Calculated properties

crystal, system, theory, remark, energy relative to 0.833 rock-salt MgO + 0.167 wurtzite BeO [meV per formula unit]
a (001) superlattice of rock-salt MgO and BeO, "5 and 1 cation planes in turn, stress-free", LDA, not checked against measurements, 200.3